compound  system  functional  remark  result
OH/H-terminated Si(100)-(2×1) (one of each per dimer, all OH on the same side of the dimer row)  reaction Si-H* + Ru(tmm)(CO)3 → Si-Ru(CO)3(tmm·H)* (Ru(tmm)(CO)3 = tricarbonyl(trimethylenemethane)ruthenium) at a full inhibitor layer of (dimethylamino)trimethylsilane (bound by SiMe3(NMe2) + H* → SiC3H9* + C2H7N; 3.4 per nm²), less one molecule per cell,, 1.18 nm² surface unit cell, gas-phase pressure of 10 Pa  transition-state theory on rev-vdW-DF2//r2SCAN+rVV10  not checked against measurements; its electronic state is in doubt; the product can fall back, so it assumes a further step that takes 1 s; with estimated vibrations  log10 of the site-normalised net rate (s⁻¹) at 150 °C, parallel reactions not considered -29.1; log10 of the site-normalised net rate (s⁻¹) at 250 °C, parallel reactions not considered -26.3; log10 of the site-normalised net rate (s⁻¹) at 350 °C, parallel reactions not considered -24.4
TiN(111), with a full layer of NH in the places of the next N  reaction N-H* + Hf(OtBu)4 → N-Hf(OtBu)3* + tBuOH (Hf(OtBu)4 = tetrakis(tert-butoxo)hafnium), 1.47 nm² cell, gas at 10 Pa  transition-state theory on rev-vdW-DF2//r2SCAN+rVV10  this method missed its lab check on sticking probabilities; the saddle covers only part of the step  log10 of the site-normalised net rate (s⁻¹) at 150 °C, parallel reactions not considered -7.4; log10 of the site-normalised net rate (s⁻¹) at 250 °C, parallel reactions not considered -7.1; log10 of the site-normalised net rate (s⁻¹) at 350 °C, parallel reactions not considered -6.9; log10 of the site-normalised net rate (s⁻¹) at 450 °C, parallel reactions not considered -6.7
bare Ru(0001)  reaction HfCp2Me2 → Hf(C5H5)Me2* + C5H5* (HfCp2Me2 = bis(cyclopentadienyl)dimethylhafnium) at a full inhibitor layer of bis(dimethylamino)dimethylsilane (bound by SiMe2(NMe2)2 → SiC6H17N2* + ½ H2; 1.9 per nm²), less one molecule per cell,, 1.57 nm² cell, gas at 10 Pa  transition-state theory on rev-vdW-DF2//r2SCAN+rVV10  not checked against measurements; a product has no bond to the surface, and might desorb; an unconfirmed saddle; the product can fall back, so it assumes a further step that takes 1 s; with estimated vibrations  log10 of the site-normalised net rate (s⁻¹) at 150 °C, parallel reactions not considered -12.4; log10 of the site-normalised net rate (s⁻¹) at 250 °C, parallel reactions not considered -12.0; log10 of the site-normalised net rate (s⁻¹) at 350 °C, parallel reactions not considered -12.4
bare Cu(111)  reaction CCTBA → Co2(CO)5(C6H10)* + CO* (CCTBA = dicobalt hexacarbonyl tert-butylacetylene) at a full inhibitor layer of aniline (bound by aniline → C6H6N* + ½ H2; 5.4 per nm²), less one molecule per cell,, 1.48 nm² cell, gas at 10 Pa  transition-state theory on optB88-vdW//r2SCAN+rVV10  not checked against measurements; a higher saddle may lie on the way; a product has no bond to the surface, and might desorb; a surface atom is drawn up, over an unknown barrier; an unconfirmed saddle; the product can fall back, so it assumes a further step that takes 1 s; with estimated vibrations  log10 of the site-normalised net rate (s⁻¹) at 150 °C, parallel reactions not considered -23.8; log10 of the site-normalised net rate (s⁻¹) at 250 °C, parallel reactions not considered -21.6; log10 of the site-normalised net rate (s⁻¹) at 350 °C, parallel reactions not considered -20.3
hydroxylated monoclinic HfO2(-111), with 2.3 terminal OH and 2.3 bridging OH per nm²  reaction [C4H9S]* + MoO2Cl2 → Cl* + [C4H9S]MoO2Cl at a full inhibitor layer of butanethiol (bound by BuSH + OH* → C4H9S* + H2O; 3.8 per nm²), 1.31 nm² cell, gas at 10 Pa  transition-state theory on ωB97M-V//r2SCAN+rVV10  not checked against measurements; a higher saddle may lie on the way; in the adsorbed product the ligand only bridges to the surface; its electronic state is in doubt; no saddle was found; the products lie above the transition state; with estimated vibrations  log10 of the site-normalised net rate (s⁻¹) at 250 °C, parallel reactions not considered 1.3; log10 of the site-normalised net rate (s⁻¹) at 400 °C, parallel reactions not considered 2.3; log10 of the site-normalised net rate (s⁻¹) at 550 °C, parallel reactions not considered 2.8
hydroxylated hexagonal La₂O₃(0001) (10.0 OH/nm²)  reaction [C4H9S]* + Ru(tmm)(CO)3 → [C4H9S]Ru(tmm)(CO)2* + CO (Ru(tmm)(CO)3 = tricarbonyl(trimethylenemethane)ruthenium) at a full inhibitor layer of butanethiol (bound by BuSH + OH* → C4H9S* + H2O; 5.8 per nm²), less one molecule per cell,, 1.20 nm² surface unit cell, gas-phase pressure of 10 Pa  transition-state theory on optB88-vdW//r2SCAN+rVV10  not checked against measurements; a higher saddle may lie on the way; a spectator ligand has slipped on or left its metal; an unconfirmed saddle; other bonds change too; the slab has a lower form; the surface has many forms, and lower ones may exist; with estimated vibrations  log10 of the site-normalised net rate (s⁻¹) at 150 °C, parallel reactions not considered -31.0; log10 of the site-normalised net rate (s⁻¹) at 250 °C, parallel reactions not considered -25.3; log10 of the site-normalised net rate (s⁻¹) at 350 °C, parallel reactions not considered -21.5
β-Si3N4(0001) with 6.0 OH and 6.0 NH per nm², carrying the product of O-H* + Mo(NtBu)2(NMe2)2 → O-Mo(NtBu)2(NMe2)* + HNMe2  reaction Mo(NtBu)2(NMe2)* + H2 → MoH(NtBu)2* + HNMe2, 1.50 nm² surface unit cell, gas-phase pressure of 10 Pa  transition-state theory on optB88-vdW//r2SCAN+rVV10  not checked against measurements; the adsorbed and transition states count from slightly different forms of the surface; the precursor's own reaction is doubtful; the reference surface relaxed to a lower form; the slab has a lower form  log10 of the site-normalised net rate (s⁻¹) at 150 °C, parallel reactions not considered -15.2; log10 of the site-normalised net rate (s⁻¹) at 250 °C, parallel reactions not considered -11.8; log10 of the site-normalised net rate (s⁻¹) at 350 °C, parallel reactions not considered -9.4; log10 of the site-normalised net rate (s⁻¹) at 450 °C, parallel reactions not considered -7.8
clean W(110) surface  reaction ZrCp(NMe2)3 → Zr(C5H5)(NMe2)2* + NMe2* (ZrCp(NMe2)3 = (cyclopentadienyl)tris(dimethylamido)zirconium) at a full inhibitor layer of (dimethylamino)trimethylsilane (bound by SiMe3(NMe2) → SiC5H14N* + ½ H2; 2.0 per nm²), 1.48 nm² surface unit cell, gas-phase pressure of 10 Pa  transition-state theory on r2SCAN+rVV10  not checked against measurements; a product has no bond to the surface, and might desorb; an unconfirmed saddle; the inhibitors move aside, over an unknown barrier; the product can fall back, so it assumes a further step that takes 1 s; with estimated vibrations  log10 of the site-normalised net rate (s⁻¹) at 150 °C, parallel reactions not considered -30.0; log10 of the site-normalised net rate (s⁻¹) at 250 °C, parallel reactions not considered -25.6; log10 of the site-normalised net rate (s⁻¹) at 350 °C, parallel reactions not considered -24.0
amorphous TiO2 with 4.1 OH per nm²  reaction HfCl4 → HfCl4* (between the inhibitors) at a full inhibitor layer of trimethoxy(propyl)silane (bound by Si(nPr)(OMe)3 + H* → SiC5H13O2* + CH4O; 2.0 per nm²), 1.46 nm² cell, gas at 10 Pa  transition-state theory on HSE06-D3(BJ)//r2SCAN+rVV10  not checked against measurements; from a constrained structure, not a true saddle; one patch of a glass that a learned potential made; the product can fall back, so it assumes a further step that takes 1 s; the top may be a constrained point on the way into the layer; with estimated vibrations  log10 of the site-normalised net rate (s⁻¹) at 350 °C, parallel reactions not considered 3.4
amorphous SiO2 with 4.1 OH per nm²  reaction [C6H6O3P]* + Ru(tmm)(CO)3 → [C6H6O3P]Ru(tmm)(CO)2* + CO (Ru(tmm)(CO)3 = tricarbonyl(trimethylenemethane)ruthenium) at a full inhibitor layer of phenylphosphonic acid (bound by PhPO3H2 + OH* → PC6H6O3* + H2O; 3.4 per nm²), 1.45 nm² cell, gas at 10 Pa  transition-state theory on r2SCAN+rVV10  not checked against measurements; an unconfirmed saddle; one patch of a glass that a learned potential made; the slab has a lower form; with estimated vibrations  log10 of the site-normalised net rate (s⁻¹) at 150 °C, parallel reactions not considered -17.6; log10 of the site-normalised net rate (s⁻¹) at 250 °C, parallel reactions not considered -14.6; log10 of the site-normalised net rate (s⁻¹) at 350 °C, parallel reactions not considered -12.5
non-crystalline RuO₂ skin on Ru(0001) carrying 3.8 OH groups per nm² (native oxide of ruthenium, modelled)  reaction Hf(NMe2)4 → C8H23HfN4* + H* (by C-H scission; Hf(NMe2)4 = tetrakis(dimethylamido)hafnium) at a full inhibitor layer of butanethiol (bound by BuSH + OH* → C4H9S* + H2O; 3.8 per nm²), 1.57 nm² surface unit cell, gas-phase pressure of 10 Pa  transition-state theory on rev-vdW-DF2//r2SCAN+rVV10  not checked against measurements; an unconfirmed saddle; its electronic state is in doubt; one patch of a glass that a learned potential made; the product can fall back, so it assumes a further step that takes 1 s; with estimated vibrations  log10 of the site-normalised net rate (s⁻¹) at 150 °C, parallel reactions not considered -23.7; log10 of the site-normalised net rate (s⁻¹) at 250 °C, parallel reactions not considered -22.7; log10 of the site-normalised net rate (s⁻¹) at 350 °C, parallel reactions not considered -22.0
hydroxylated wz-ZnO(0001) slab with a bridging OH surface density of 5.6 nm⁻²  reaction [C4H9S]* + HfCl4 → Cl* + [C4H9S]HfCl3 at a full inhibitor layer of butanethiol (bound by BuSH + OH* → C4H9S* + H2O; 5.5 per nm²), less one molecule per cell,, 1.44 nm² surface unit cell, gas-phase pressure of 10 Pa  transition-state theory on r2SCAN+rVV10  not checked against measurements; no saddle was found; other bonds change too; the adsorbed product is only the whole precursor, with a bridging ligand; the polar slab has an unscreened field; the products lie above the transition state; with estimated vibrations  log10 of the site-normalised net rate (s⁻¹) at 150 °C, parallel reactions not considered -8.9; log10 of the site-normalised net rate (s⁻¹) at 250 °C, parallel reactions not considered -6.1; log10 of the site-normalised net rate (s⁻¹) at 350 °C, parallel reactions not considered -4.1
AlN(0001), with NH2 on three in four of the top Al atoms and NH3 on the rest, carrying the product of Mo(C6H6)2 → Mo(C6H6)* + C6H6  reaction Mo(C6H6)* + H2 → Mo(H2)* + C6H6 (with the co-reactant's H-H bond parted), 1.00 nm² surface unit cell, gas-phase pressure of 10 Pa  transition-state theory on HSE06-D3(BJ)//r2SCAN+rVV10  not checked against measurements; a lower path may exist; from a constrained structure, not a true saddle; its electronic state is in doubt; the polar slab has an unscreened field; the precursor's own reaction is doubtful; with estimated vibrations  log10 of the site-normalised net rate (s⁻¹) at 150 °C, parallel reactions not considered -8.6; log10 of the site-normalised net rate (s⁻¹) at 250 °C, parallel reactions not considered -6.1; log10 of the site-normalised net rate (s⁻¹) at 350 °C, parallel reactions not considered -4.4; log10 of the site-normalised net rate (s⁻¹) at 450 °C, parallel reactions not considered -3.3
amorphous Si2N2O with 1.7 NH2, 3.4 OH and 3.4 NH per nm²  reaction O-[C3H9Si]* + Hf(NMe2)4 → O-Hf(NMe2)3* + [C3H9Si]NMe2 (Hf(NMe2)4 = tetrakis(dimethylamido)hafnium) at a full inhibitor layer of (dimethylamino)trimethylsilane (bound by SiMe3(NMe2) + H* → SiC3H9* + C2H7N; 2.5 per nm²), less one molecule per cell,, 1.18 nm² cell, gas at 10 Pa  transition-state theory on r2SCAN+rVV10  not checked against measurements; from a constrained structure, not a true saddle; its edge-sharing tetrahedra may be unusually reactive; one patch of a glass that a learned potential made; the slab has a lower form; with estimated vibrations  log10 of the site-normalised net rate (s⁻¹) at 150 °C, parallel reactions not considered -27.0; log10 of the site-normalised net rate (s⁻¹) at 250 °C, parallel reactions not considered -23.1; log10 of the site-normalised net rate (s⁻¹) at 350 °C, parallel reactions not considered -20.5
amorphous Al₂O₃ with 7.2 OH per 100 Å² of surface  reaction [C8H17O3P]H* + MoCl5 → [C8H17O3P]MoCl4* + HCl at a full inhibitor layer of octylphosphonic acid (bound by OctPO3H2 → OctPO3H2*; 4.5 per nm²), less one molecule per cell,, 1.11 nm² surface unit cell, gas-phase pressure of 10 Pa  transition-state theory on optB88-vdW//r2SCAN+rVV10  not checked against measurements; a chelated product may be lower; from a constrained structure, not a true saddle; one patch of a glass that a learned potential made; the products lie above the transition state; the reference layer relaxed to a lower form; the separated products may be too high; the slab has a lower form; with estimated vibrations  log10 of the site-normalised net rate (s⁻¹) at 250 °C, parallel reactions not considered 4.1; log10 of the site-normalised net rate (s⁻¹) at 400 °C, parallel reactions not considered 3.9; log10 of the site-normalised net rate (s⁻¹) at 550 °C, parallel reactions not considered 3.1
bare c-TaN(100) (distorted)  reaction RuCpEt(CO)2 → C9H9O2Ru* + H* (by C-H scission, with the H going to the surface's N; RuCpEt(CO)2 = dicarbonyl(cyclopentadienyl)(ethyl)ruthenium), 1.54 nm² surface unit cell, gas-phase pressure of 10 Pa  transition-state theory on r2SCAN+rVV10  this method missed its lab check on sticking probabilities; a structure isn't fully relaxed; the ideal slab's distortion is peculiar to this cell; the product can fall back, so it assumes a further step that takes 1 s; with estimated vibrations  log10 of the site-normalised net rate (s⁻¹) at 150 °C, parallel reactions not considered -6.6; log10 of the site-normalised net rate (s⁻¹) at 250 °C, parallel reactions not considered -5.3; log10 of the site-normalised net rate (s⁻¹) at 350 °C, parallel reactions not considered -4.5; log10 of the site-normalised net rate (s⁻¹) at 450 °C, parallel reactions not considered -3.8
bare C54-TiSi2(001)  reaction [C2H3O2]* + Hf(NMe2)4 → NMe2* + [C2H3O2]Hf(NMe2)3* (Hf(NMe2)4 = tetrakis(dimethylamido)hafnium) at a full inhibitor layer of acetic acid (bound by AcOH → C2H3O2* + H*; 3.2 per nm²), less one molecule per cell,, 1.57 nm² cell, gas at 10 Pa  transition-state theory on r2SCAN+rVV10  not checked against measurements; an unconfirmed saddle; the product can fall back, so it assumes a further step that takes 1 s; the slab has a lower form; with estimated vibrations  log10 of the site-normalised net rate (s⁻¹) at 150 °C, parallel reactions not considered -11.9; log10 of the site-normalised net rate (s⁻¹) at 250 °C, parallel reactions not considered -9.3
bare Mo(110)  reaction MoO2Br2 → MoOBr2* + O* at a full inhibitor layer of butanethiol (bound by BuSH → C4H9S* + ½ H2; 5.9 per nm²), 1.54 nm² cell, gas at 10 Pa  transition-state theory on rev-vdW-DF2//r2SCAN+rVV10  not checked against measurements; from a constrained structure, not a true saddle; the adsorbed precursor is ionized, so this holds only at about one per cell; the inhibitors move aside, over an unknown barrier; the top may be a constrained point on the way into the layer; with estimated vibrations  log10 of the site-normalised net rate (s⁻¹) at 250 °C, parallel reactions not considered -19.3; log10 of the site-normalised net rate (s⁻¹) at 400 °C, parallel reactions not considered -15.2; log10 of the site-normalised net rate (s⁻¹) at 550 °C, parallel reactions not considered -12.5
bare NiAl(110) surface  reaction MoOCl4 → MoCl4* + O*, 0.92 nm² surface unit cell, gas-phase pressure of 10 Pa  transition-state theory on optB88-vdW//r2SCAN+rVV10  r2SCAN+rVV10 missed its lab check on sticking probabilities; a higher saddle may lie on the way; the product can fall back, so it assumes a further step that takes 1 s  log10 of the site-normalised net rate (s⁻¹) at 150 °C, parallel reactions not considered 1.9; log10 of the site-normalised net rate (s⁻¹) at 250 °C, parallel reactions not considered 1.4; log10 of the site-normalised net rate (s⁻¹) at 350 °C, parallel reactions not considered 1.1; log10 of the site-normalised net rate (s⁻¹) at 450 °C, parallel reactions not considered 0.8
clean Pt(111) surface  reaction Hf(NMe2)4 → Hf(NMe2)3* + NMe2* (Hf(NMe2)4 = tetrakis(dimethylamido)hafnium) at a full inhibitor layer of pyridine (bound by pyridine → C5H4N* + ½ H2; 4.2 per nm²), less one molecule per cell,, 1.67 nm² surface unit cell, gas-phase pressure of 10 Pa  transition-state theory on rev-vdW-DF2//r2SCAN+rVV10  not checked against measurements; from a constrained structure, not a true saddle; the product can fall back, so it assumes a further step that takes 1 s; with estimated vibrations  log10 of the site-normalised net rate (s⁻¹) at 150 °C, parallel reactions not considered -32.3; log10 of the site-normalised net rate (s⁻¹) at 250 °C, parallel reactions not considered -29.6; log10 of the site-normalised net rate (s⁻¹) at 350 °C, parallel reactions not considered -27.8
Cu2O(100) with 5.6 bridging OH per nm² (a model of copper's native oxide), carrying the product of O-H* + CoCp2 → O-Co(C5H5)* + CpH  reaction Co(C5H5)* + H2 → CoH* + CpH, 1.43 nm² surface unit cell, gas-phase pressure of 10 Pa  transition-state theory on rev-vdW-DF2//r2SCAN+rVV10  not checked against measurements; a bond of the adsorbed molecule is much longer than in the gas; a spin crossing wasn't calculated; its electronic state is in doubt; the precursor's own reaction is doubtful  log10 of the site-normalised net rate (s⁻¹) at 150 °C, parallel reactions not considered -9.3; log10 of the site-normalised net rate (s⁻¹) at 250 °C, parallel reactions not considered -8.6; log10 of the site-normalised net rate (s⁻¹) at 350 °C, parallel reactions not considered -6.2; log10 of the site-normalised net rate (s⁻¹) at 450 °C, parallel reactions not considered -4.5
hydroxylated m-ZrO₂(1̄11), bridging OH coverage 4.5 nm⁻²  reaction MoO2(acac)2 → MoO2(acac)* + acac* (MoO2(acac)2 = bis(acetylacetonato)dioxomolybdenum), 1.33 nm² surface unit cell, gas-phase pressure of 10 Pa  transition-state theory on ωB97M-V//r2SCAN+rVV10  r2SCAN+rVV10 missed its lab check on sticking probabilities; a lower path may exist; includes a rearrangement of the surface; other bonds change too; the saddle may be that of another motion; with estimated vibrations  log10 of the site-normalised net rate (s⁻¹) at 150 °C, parallel reactions not considered 3.2; log10 of the site-normalised net rate (s⁻¹) at 250 °C, parallel reactions not considered 4.1; log10 of the site-normalised net rate (s⁻¹) at 350 °C, parallel reactions not considered 4.1; log10 of the site-normalised net rate (s⁻¹) at 450 °C, parallel reactions not considered 3.4
clean Ir(111) surface  reaction [C5H14NSi]* + MoO2Cl2 → Cl* + [C5H14NSi]MoO2Cl* at a full inhibitor layer of (dimethylamino)trimethylsilane (bound by SiMe3(NMe2) → SiC5H14N* + ½ H2; 1.9 per nm²), 1.59 nm² surface unit cell, gas-phase pressure of 10 Pa  transition-state theory on rev-vdW-DF2//r2SCAN+rVV10  not checked against measurements; an unconfirmed saddle; the product can fall back, so it assumes a further step that takes 1 s; with estimated vibrations  log10 of the site-normalised net rate (s⁻¹) at 250 °C, parallel reactions not considered -15.1; log10 of the site-normalised net rate (s⁻¹) at 400 °C, parallel reactions not considered -14.7; log10 of the site-normalised net rate (s⁻¹) at 550 °C, parallel reactions not considered -14.5
clean Rh(111) surface  reaction Ru(tmm)(CO)3 → C7H5O3Ru* + H* (by C-H scission; Ru(tmm)(CO)3 = tricarbonyl(trimethylenemethane)ruthenium), 0.99 nm² surface unit cell, gas-phase pressure of 10 Pa  transition-state theory on rev-vdW-DF2//r2SCAN+rVV10  this method missed its lab check on sticking probabilities; its electronic state is in doubt; other bonds change too; r2SCAN+rVV10's magnetism here may be an artefact  log10 of the site-normalised net rate (s⁻¹) at 150 °C, parallel reactions not considered 4.2; log10 of the site-normalised net rate (s⁻¹) at 250 °C, parallel reactions not considered 4.2; log10 of the site-normalised net rate (s⁻¹) at 350 °C, parallel reactions not considered 4.1; log10 of the site-normalised net rate (s⁻¹) at 450 °C, parallel reactions not considered 4.1